Rh3Ni4, (001) film, about 12 Å thick ({100} on the underlying cubic axes), with Co for the outermost Rh by GGA-PBEsol (remark: doubtful) → net magnetization 1.03 μB per atom
CsLiPbSe2(110) surface (C2/m), 8.6 Å thick layer by r2SCAN+rVV10 → calculated minimum direct band gap 2.379 eV
LiLa2FeO6 (R-3), Cu atom occupying a Fe lattice site, 1 out of 4 by TASK (remark: not the ground state) → total spin magnetic moment of the cell 9.002 μB, largest atomic spin magnetic moment 2.797 μB
PdPt4Te (Cm) by PET-OMat-S (machine-learned potential) → Debye temperature Θ_D from the average sound velocity 171.7 K
RbSrSb(100) surface (P4/nmm), 5.6 Å thick layer by LDA → ionization energy 2.66 eV
CaZrP2(11-20) surface (R3m), 5.7 Å thick layer by SOGGA → conduction band minimum below the vacuum level 3.85 eV
SrPb2O2Cl2 (C2/m), nanosheet, 3-layer-thick film by r2SCAN+rVV10 → mean nearest-neighbor separation 2.455 Å, geometric thickness (center to center of the outermost atoms) 16.76 Å, mean layer spacing 6.415 Å
Ti2Mo2N3 (I4/mmm), (100) surface, 8.4 Å film by HSE06 → electronic density of states near the Fermi level (within about 0.2 eV) 0.313 states/eV per atom
BaSr2ZnF8 (P2/m), neutral F vacancy (4-fold site), 36-atom cell, chemical potentials of the pure elements by HSE06 (remark: doubtful: it includes the strain energy of another functional's geometry) → defect formation energy 5.48 eV
ZrAu2, film, in (100) orientation,, ≈7-Å-thick layer by GGA-PBEsol → a-axis lattice constant 3.542 Å, unit-cell parameter b 8.733 Å, mean nearest-neighbor separation 2.795 Å, geometric thickness (center to center of the outermost atoms) 5.161 Å
CaSO4 (I41/a), In atom occupying a Ca lattice site, 1 out of 8 by HSE06 → calculated largest E_g near the Fermi energy 3.518 eV, calculated highest occupied to lowest unoccupied eigenvalue gap 0.904 eV, total spin magnetic moment of the cell 1 μB, largest atomic spin magnetic moment 0.427 μB
Mg2Cu(010) surface (Fddd), 6.7 Å thick layer by BEEF-vdW → work function 3.88 eV